Calculated properties

SiO2 on the basal planes of 4H-SiC, Si dangling bond (backed by three C) with added SH (charge 0; 0.8 Å into the amorphous SiO2 from the interface at the Si face (0001) of 4H-SiC; nearest its centre are S at 0.8 Å, H at 1.3 Å and Si at 1.7 Å) in a stack by PBEsol on HSE06 geometries (remark: atoms' shifts narrowly missed their lab check; one small model of the interface) -> change in initial-state Si 2p binding energy caused by the defect at one atom 3.5 Å from its centre -0.20 eV, change in initial-state O 1s binding energy caused by the defect at one atom 3.6 Å from its centre 0.03 eV, change in initial-state O 1s binding energy caused by the defect at one atom 3.8 Å from its centre -0.32 eV, change in initial-state Si 2p binding energy caused by the defect at one atom 3.8 Å from its centre 0.03 eV, change in initial-state Si 2p binding energy caused by the defect at one atom 4.3 Å from its centre -0.06 eV, change in initial-state Si 2p binding energy caused by the defect at one atom 4.5 Å from its centre 0.23 eV
OOH on EtCp-precovered Mo(110) (2.3 EtCp/nm²), slab cell with a surface area of 1.75 nm² by rev-vdW-DF2 (remark: includes a transfer of charge that depends on the cell, and is probably overstated; an adsorbed state may be short-lived; only a state on top of the layer, and a chemisorbed one may have been missed) -> Bader net charge Q_ads -0.48 e, change in work function due to adsorption 0.42 eV, maximum harmonic vibrational wavenumber of the adsorbate 3578 cm^-1
adsorbed CH3CHOH on Me-amd-precovered (2.5 nm⁻²) Ir(111), 1.61 nm² cell, Me-amd: N,N'-dimethylacetamidinate by r2SCAN+rVV10//rev-vdW-DF2 (remark: the same calculation in rev-vdW-DF2 missed its lab check on clean surfaces) -> E_form (ref. CH4(g), H2O(g), H2(g)) 1.41 eV
hydrogenated amorphous silicon carbide (a-SiC:H, 42 at.% H, Si40C44H60 cell), reaction Si-H + CH3OH → Si-OCH3 + H2 of one molecule with one Si-H bond, at one 1.5 Å bond picked for a low transition state and for a low product, with the attacked Si bonded to 1 H and 3 C, and the leaving H to 1 Si by transition-state theory on r2SCAN+rVV10 (remark: not checked against measurements; the glass is a bond-switching model; no tunnelling or back reaction) -> base-10 logarithm of the ZPE-inclusive rate prefactor in s⁻¹ at 900 °C 13.2
Ru(0001) + 1/4 ML O (hcp hollows, 2×2), band of the rock of CH3 bonded to N (the highest in wavenumber of 3 such; one mode per cell) at the reacting site after the step SiMe3(NMe2) → SiMe3* + NMe2*, 1.0 nm² per periodic cell by r2SCAN+rVV10 (remark: the product may have lower forms) -> participation of the named motion in the band 76 %
Al3O3N glass, reaction Al-N + H2 → Al-H + H-N of one molecule with one Al-N bond, r(Al–N) = 1.93 Å, one bond chosen for a low product energy, attacked AlO_2N_2, leaving NAl_4, angles to the bond 100°, 107°, 107° by r2SCAN on r2SCAN+rVV10 geometries (remark: not checked against measurements; a learned potential made the glass; other bonds change too; the search is unsure in glasses with a metal) -> ΔE(free molecule + empty glass → pre-reaction complex) 1.41 eV
amorphous In-Ga-Zn-O (In:Ga:Zn = 1:2:1), Zn atom (bonded to 4 O; 3.38 Å from the defect) at an O vacancy holding two H (charge 0; as two H on metals; the missing O was bonded to 1 In, 1 Ga and 1 Zn; nearest metals Zn at 1.8 Å, Ga at 2.1 Å, In at 2.6 Å, Ga at 3.1 Å and Ga at 3.2 Å) by LAK on r2SCAN geometries (remark: such values missed their lab check; a learned potential made the glass) -> C_Q(⁶⁷Zn) 44.7 MHz
2H-WSe2 in P63/mmc, Cl on Se's site next to interstitial H, 2H polytype, at the measured lattice, charge 0, Cs symmetry, local vibrational mode: the 3rd highest of 3, a bend or wag of H across its bonds to W and Cl by DFT (r2SCAN) -> harmonic frequency shift on replacing the defect's hydrogen with deuterium -182.5 cm^-1, H/D wavenumber ratio in the harmonic approximation on deuteration of the defect 1.384
reaction CoCp(CO)2* → Co(CO)2* + (Cp)* on Si-terminated CoSi2(111) precovered with 8.1 Cl per nm², slab cell with a surface area of 1.49 nm² by harmonic transition-state theory on rev-vdW-DF2 (remark: this method missed its lab check on clean surfaces' barriers; the surface itself rearranges; a lower path may have been missed; only an estimate, as no saddle converged; may be too fast, as any rise to the separated fragments isn't counted; DFT didn't follow the whole path) -> log10(k_1/s⁻¹), forward step, T = 200 °C -9.3, log10(k_1/s⁻¹), forward step, T = 300 °C -5.3, log10(k_1/s⁻¹), forward step, T = 400 °C -2.5, log10 of the reactive uptake coefficient at 300 °C, excluding site blocking by the layer -18.3
clean α-Al2O3(0001) surface, etch step CF3I(g) → CF3 (on 1 O) + I (on 1 Al), with the surface's O-Al and O-Al formed (CF3I breaking its C-I bond), A_cell = 1.37 nm² by r2SCAN+rVV10 -> calculated pre-reaction bandgap of the thin slab with surface states 5.36 eV, calculated thin-slab energy gap with the products still on the surface, taking surface states into account 3.59 eV
aqueous cleavage of the Si-Si bond of SiF3-SiH2CH3 (a cluster model of carbon-doped silicon) by HF, explicit solvation by 3 further H2O, 1 mol dm⁻³ etchant, by an associative mechanism by LC-ωPBE-D3(BJ)/SMD//B3LYP-D4 (remark: this method missed its lab check) -> complexation free energy at 25 °C (reactant complex minus separated reactants) 29.0 kJ mol⁻¹, ΔG at 25 °C from the separated reactants to the first transition state (Si–F bond formation with hydrogen transfer) 27.8 kJ mol⁻¹, G_rel of the intermediate (adduct, 25 °C, separated reactants as reference) 18.0 kJ mol⁻¹, ΔG(25 °C) for separated reactants → TS2 (2 H transfers accompanying Si–Si cleavage) 129.4 kJ mol⁻¹, Gibbs free energy change from the separated reactants to the product complex at 25 °C -96.7 kJ mol⁻¹
AlN with dual cation substitution by Ca (8.33%) and Hf (8.33%) in the layered-hexagonal (h-BN-type) phase, layers held planar, in-plane lattice fixed to that of wurtzite (0001) at 0% biaxial strain, one Al40Ca4Hf4N48 special quasirandom structure by DFT (r2SCAN) (remark: not checked against measurements) -> unit-cell dimension a 3.207 Å, cell parameter c 4.560 Å
gaseous Ni(CO)3(NCMe), name: (acetonitrile)tricarbonylnickel by G0W0@ωB97X-D3(BJ)//ωB97X-D3(BJ) (remark: not checked against measurements) -> ionization energy of occupied level 7, counted from the highest, degenerate levels grouped 16.0 eV, ionization energy of occupied level 8, counted from the highest, degenerate levels grouped 16.8 eV, ionization energy of occupied level 9, counted from the highest, degenerate levels grouped 18.1 eV, ionization energy of occupied level 10, counted from the highest, degenerate levels grouped 18.3 eV, ionization energy of occupied level 11, counted from the highest, degenerate levels grouped 18.6 eV, ionization energy of occupied level 12, counted from the highest, degenerate levels grouped 25.6 eV
hydrogen-passivated Si(100)-2×1 surface with one H bonded to each dimer Si atom, reaction Si-H* + Sn(iPr)(NMe2)3 → Si-Sn(iPr)(NMe2)2* + HNMe2 (ligand exchange on a hydrogen-ended surface), A_cell = 1.18 nm² by r2SCAN+rVV10 -> saddle-point distance R(H···N) of the bond formed in the reaction 1.35 Å, saddle-point distance R(Sn···Si) of the bond formed in the reaction 4.36 Å, saddle-point distance R(Si···H) of the bond broken in the reaction 1.78 Å, saddle-point distance R(Sn···N) of the bond broken in the reaction 2.12 Å, lower limit on ν_i of the TS imaginary mode 889 cm^-1
a shorted capacitor of wurtzite AlN (0001) between HfN(110) electrodes, 8 cation planes thick, rock-salt HfN strained to fit the film, abrupt single-domain model by PBEsol with a finer k-mesh on r2SCAN+rVV10 geometries (remark: the same calculation in HSE06 missed its lab check) -> n-type SBH (polarization away from the interface) 2.45 eV, φ_Bn at the interface where P points from the film into the electrode 1.39 eV, hole injection barrier at the electrode from which the polarization points away 1.74 eV, hole SBH at the interface on the head side of the polarization vector 2.80 eV
4H-SiC(11-20), clean before adsorbing 1.9 F nm⁻², reaction HF(g) → F(surface) + 1/2 H2(g), 1.07 nm² slab cell by HSE06//r2SCAN+rVV10 (remark: r2SCAN+rVV10 missed its lab check on metals) -> mean energy change of the reaction on going from zero to this coverage -1.62 eV
V_Si plus added H close to the interface between Si3N4 and Si(001), 3.8 Å deep in Si, measured from interface 1 by HISS (remark: one site in one model; the passivant doesn't stay bonded at the defect; includes a wider rearrangement of the stack; its rebonding leaves an atom further out short of a bond; the same calculation in HSE06 missed its lab check) -> (+2/+1) charge transition level above the Si VBM 0.01 eV
amorphous In-Ga-Zn oxide (In:Ga:Zn = 1:4:1), O atom (bonded to 1 In and 3 Ga; 2.76 Å from the defect) at an O vacancy holding one H (charge +1; as H on metal; the missing O was bonded to 3 Ga and 1 Zn; nearest metals Ga at 1.8 Å, Ga at 2.0 Å, Ga at 2.4 Å, Zn at 2.6 Å and Ga at 3.6 Å) by HSE06 on r2SCAN geometries (remark: such values missed their lab check; a learned potential made the glass) -> C_Q(¹⁷O) 3.68 MHz
amorphous Ga2O3, Ga atom (bonded to 4 O; 2.84 Å from the defect) at interstitial H (charge -1; as a hydroxyl; nearest metals Ga at 2.4 Å, Ga at 2.6 Å, Ga at 2.8 Å, Ga at 2.8 Å and Ga at 2.9 Å) by DFT (r2SCAN) (remark: not checked against measurements; a learned potential made the glass; metals trap two of the electrons; without the cell's charged background, about 0.2 eV higher per unit of positive charge; with the core hole its sign may differ) -> initial-state Ga 1s core-level shift (CLS) from the mean Ga binding energy in the defect-free film 0.50 eV, defect-induced initial-state shift in the Ga 1s binding energy of the same atom 0.27 eV
HfZrO4 in Pc, La on Hf's site next to Y on Zr's site, polar orthorhombic phase, Hf and Zr in alternate (001) planes, charge -1, spin 1/2, about C1 symmetry, nucleus: Y with 7 O at 2.16 to 2.37 Å, part of the defect, 6.97 Å from the atom with the most spin by PBEsol on HSE06 geometries (remark: this charge is never the stable one; the defect's images may have set the spin's place; the isotropic part lacks core polarization) -> A_iso(⁸⁹Y) 0.23 MHz, anisotropic ⁸⁹Y hyperfine parameter b (A∥ = a + 2b) -0.03 MHz
clean (110) face of TiO2 in the rutile structure, Si atom (in C3H9Si; bonded to 3 C, and to O of the surface) of reacted SiMe3Cl (split into C3H9Si (on O) and Cl (on Ti)), adsorption density 0.87 nm⁻² by HSE06 ΔSCF on r2SCAN+rVV10 geometries (remark: not checked against measurements; other products may be lower) -> ΔE_B(Si 2p3/2) relative to Si bound to one Cl and 3 C in gaseous (CH3)3SiCl -0.78 eV
F on S's site in free-standing monolayer MoS2 (2H) under 2% biaxial tension by rev-vdW-DF2 (remark: a lower bound, as the guest's own compounds aren't counted; not checked against measurements) -> formation energy of the neutral defect under Mo-rich conditions, with μ_F referenced to F2 gas -1.66 eV, formation energy of the neutral defect under S-rich conditions, with μ_F referenced to F2 gas -0.34 eV
periodically repeated stack of (100)-oriented TiO2 and SiO2 layers on a common anatase lattice, 2 then 2 cation planes, stress-free relaxation, s.g. P2/m, axes from the ideal anatase lattice by PBEsol on r2SCAN+rVV10 geometries (remark: not checked against measurements) -> mean Z*_aa(Ti) 4.30 e, mean Born effective charge Z*_bb of Ti 6.40 e, site-averaged BEC of Ti along c 4.97 e, mean Z*_aa(Si) 4.43 e, mean Born effective charge Z*_bb of Si 4.00 e, site-averaged BEC of Si along c 3.90 e
Al7BN8 in Cm, Fe incorporated on the Al sublattice, alloy with ordered site occupancy, 4b crystallographic site with 4 adjacent nitrogen atoms, 1.90 Å away on average by r2SCAN with HSE06 band edges (remark: less sure for a partly filled d or f shell; a charge may not be stable; the host's gap may be too narrow; this method missed its lab check) -> (2+/+) charge transition level above the VBM 1.02 eV, (2+/+) charge transition level below the CBM 4.06 eV, (+/0) charge transition level above the VBM 1.08 eV, (+/0) charge transition level below the CBM 4.01 eV